| Formula | Space group | System | Theory | Remark | Result |
|---|---|---|---|---|---|
| Ni6ZnO8 | #2 | - | PBE+U | - | V/N 13.1 Å^3/atom |
| CuPt-ordered GaInAs2 | #160 | - | MACE-MPA-0 (machine-learned potential) | - | lowest zone-center optical phonon frequency (negative if imaginary) 48.73 cm⁻¹ |
| PdZnP4 | #7 | -3% strain applied along the [001] axis | PBEsol | doubtful: the gap is so narrow that the bands may be inverted | average electron effective mass 0.29 m0 |
| Sc2Ge2Te5 | #164 | P-3m1 atomic arrangement with 14% mixed pairs | LDA | - | average DOS within approximately ±0.4 eV of the Fermi level 0.220 states/eV per atom |